First-principles data

* hydroxylated monoclinic ZrO$_2$(-111) with 4.5 bridging OH nm⁻², reaction MoCl5 → MoCl4* + Cl* at a full inhibitor layer of acetylacetone (enol) (bound by Hacac + OH* → C5H7O2* + H2O; 3.0 per nm²), less one molecule per cell,, lateral cell area: 1.33 nm²: r2SCAN+rVV10 (remark: an unconfirmed saddle; the reference layer relaxed to a lower form) partial charge of the reacting Zr atom at the transition state from Bader analysis 2.67 e, partial charge of the reacting O atom at the transition state from Bader analysis -0.92 e, partial charge of the reacting Mo atom at the transition state from Bader analysis 2.21 e, partial charge of the reacting Cl atom at the transition state from Bader analysis -0.71 e
* bare W(110), reaction Zr(NMe2)4 → Zr(NMe2)3* + NMe2* (Zr(NMe2)4 = tetrakis(dimethylamido)zirconium), 1.13 nm² cell: r2SCAN+rVV10 (remark: crowded by its periodic images) partial charge of the reacting Zr atom at the transition state from Bader analysis 1.94 e, partial charge of the reacting N atom at the transition state from Bader analysis -1.17 e